{"compound": "perfect crystal of CsCl-type NiAl", "system": "tensile test along the (111) normal at 0 K with fixed in-plane lattice parameters and no shear, slip prevented by using the smallest cell, tension taken as positive", "method": "RPBE", "normal stress (at 0% strain) [GPa]": 0.1, "normal stress (at 3% strain) [GPa]": 7.9, "normal stress (at 6% strain) [GPa]": 13.6, "normal stress (at 9% strain) [GPa]": 17.4, "normal stress (at 12% strain) [GPa]": 20.1, "normal stress (at 15% strain) [GPa]": 21.9}